First-principles data

Within RPBE on r²SCAN+rVV10 geometries, a shorted capacitor of tetragonal (P4mm) BaTiO3 (001) between RuO2-ended SrRuO3(001) electrodes (17 cation planes thick, ending in BaO, cubic perovskite SrRuO3 strained to fit the film, abrupt single-domain model, with Pb in place of all the outermost cations at its top interface, polarized toward the top interface) (remark: not checked against measurements; sensitive to spin; a band edge may be pinned at the Fermi level) is found to have an out-of-plane electric field in the film (negative if it opposes the polarization) of -2.1 MV/cm.
a shorted capacitor of polar (Pca21) Hf0.5Zr0.5O2 (001) between W(111) electrodes (8 cation planes thick, ordered alloy, bcc W strained to fit the film, abrupt single-domain model, polarization counted from cubic fluorite) was studied in r²SCAN+rVV10 (remark: not checked against measurements; the electrode is strained by up to 6.7%), where its out-of-plane electric field in the film (negative if it opposes the polarization) equals 3.5 MV/cm.
a metal-ferroelectric-metal stack of (001)-oriented Pca2_1 Hf₀.₅Zr₀.₅O₂ and Si-terminated CoSi₂(001) at zero bias (t = 8 cation layers, ordered alloy, fluorite CoSi₂ strain-matched to the film, abrupt monodomain model, P = 0 for cubic fluorite) was studied in TASK on r²SCAN+rVV10 geometries (remark: not checked against measurements; the electrode is strained by up to 5.1%), where its out-of-plane electric field in the film (negative if it opposes the polarization) equals -0.4 MV/cm.
the short-circuited WN(0001)/Pca2_1-ZrO₂(001)/WN(0001) heterostructure with each electrode terminated by its N plane (t_FE = 8 cation layers, WN (NiAs type) strained to the FE, abrupt interfaces, single domain, P referenced to Fm-3m fluorite) was studied in PBEsol in Quantum ESPRESSO on r²SCAN+rVV10 geometries (remark: not checked against measurements; the electrode is strained by up to 6.8%; an electrode reconstructed), where its out-of-plane electric field in the film (negative if it opposes the polarization) equals 8.9 MV/cm.